## amorphous InGaZnO4 of low density (5.53 g/cm³), H atom (neighbours Ga at 1.65 Å (which has 3 O), Zn at 1.75 Å (3 O); nearest O at 2.69 and 2.75 Å; H at 2.27 Å) at an O vacancy holding two H (charge +1; as two H on metals; the missing O was bonded to 2 In, 1 Ga and 1 Zn; nearest metals Ga at 1.7 Å, Zn at 2.0 Å, In at 2.6 Å, In at 2.9 Å and Ga at 3.1 Å)
LAK on r2SCAN geometries results
remark: a learned potential made the glass; the structure isn't a minimum in HSE06; this form is never the stable one in HSE06
¹H isotropic hyperfine parameter a: 38.4 MHz
¹H hyperfine interaction along the principal axis of weakest coupling: 33.9 MHz
principal ¹H hyperfine coupling constant of intermediate magnitude: 35.0 MHz
¹H A-tensor principal value (largest by absolute value): 46.3 MHz